Computed values

Crystal, Space group, System, Functional, Remark, Result, expt.
lepidocrocite (FeHO₂), Cmc2₁, -, r2SCAN+U+rVV10, -, density 4.01 g/cm³; energy above competing phases 31 meV/atom, "density 3.961 g/cm³ (lepidocrocite, X-ray)"
SrCa5O6, C2/m, (131) surface, DFT-r2SCAN, -, surface energy 0.74 J/m2, -
O₃SbSr, R3̄, -, DFT-HSE06, -, computed least direct gap 2.93 eV, -
LuSc₃Se₄, Pm3̄m, -, DFT-r2SCAN, -, computed band gap 0.00 eV, -
B₂CaO₄, P6₃, -, DFT (LDA), -, computed least direct gap 5.90 eV, -
KMoO₂, R3̄m, temperature: 300, Boltzmann equation in r2SCAN+U, without scattering by spins, mean lattice thermal conductivity at 300 K by the Boltzmann equation in r2SCAN+U 11.57 W/(m K); lattice thermal conductivity in r2SCAN+U at 300 K in the worst direction 5.82 W/(m K); ratio of the lattice thermal conductivity in r2SCAN+U at 300 K in the best direction to that in the worst 2.5, -
RhSnSbO6, P42nm, (110) surface, DFT-r2SCAN, -, surface energy 1.39 J/m2, -
SSe₃W₂, P6₃/mmc, temperature: 300, r2SCAN+rVV10, -, lattice thermal conductivity in its best direction at 300 K by the Boltzmann equation in r2SCAN 56.14 W/(m K); mean lattice thermal conductivity with one isotope of each element at 300 K by the Boltzmann equation in r2SCAN 40.18 W/(m K); share of the heat-carrying phonons' scattering that is by four-phonon collisions at 300 K by the Boltzmann equation in r2SCAN 2.1 %; free path beyond which half of the heat is carried at 300 K by the Boltzmann equation in r2SCAN 226.9 nm; lattice thermal conductivity along a at 300 K by the Boltzmann equation in r2SCAN 56.14 W/(m K); lattice thermal conductivity along b at 300 K by the Boltzmann equation in r2SCAN 56.14 W/(m K), -
CdS, P4/nmm, -, "r2SCAN+rVV10, averaged at 300 K", -, mean hole mass 1.44 mₑ, CdS (phase not stated): hole mass 0.8 m_e (weighted average)
RbRhS2, R-3m, -, DFT-HSE06, -, computed least direct gap 2.38 eV, -
Ge₂Ta₂Tc₅, P3m1, -, DFT-r2SCAN, -, density 12.42 g/cm³; energy above competing phases 11 meV/atom; cohesive energy 6.43 eV/atom; states at Fermi level 0.21 per eV per atom, -
SSeSi, I4₁/a, -, DFT-r2SCAN, -, energy above competing phases 26 meV/atom, -
CuCdBeAlTe4, I-4, -, DFT-HSE06, -, computed band gap 2.51 eV, -
IInS, R3m, -, r2SCAN+rVV10, -, volume 29.1 Å³/atom, -
TlLa2I2, P-3m1, (0001) surface, r2SCAN+rVV10, -, surface energy 0.10 J/m2, -
Se₇Sn₅, C2/m, -, r2SCAN+rVV10, -, density 5.91 g/cm³; energy above competing phases 27 meV/atom; cohesive energy 3.43 eV/atom; states at Fermi level 0.19 per eV per atom, -
Be₂GeO₄(110), I4̄2d, -, DFT-r2SCAN, -, ionization energy 8.84 eV, -
Zn3BeSe4, P-43m, -, B3LYP, -, net moment 0.00 μB/atom, -
InNS₃Zn₃, R3m, -, DFT-HSE06, -, "least vertical distance from the electrons' band to the next, near its edge, in HSE06, up to 5 eV 2.68 eV", -
Ir3Ge2Te, Pnma, (011) surface, r2SCAN+rVV10, -, surface energy 1.38 J/m2, -
As₂Ge₂MoW, Cm, -, DFT-HSE06, without spin-orbit coupling, computed band gap 0.12 eV, -
Ag₃Au₂Sb, P6̄2m, -, r2SCAN+rVV10, -, bulk modulus 112 GPa, -
La3RhO, Pnma, -, DFT-r2SCAN, -, bulk modulus 69 GPa, -
PbTeZr₆(100), Pm3̄, -, r2SCAN+rVV10, -, work function 3.56 eV, -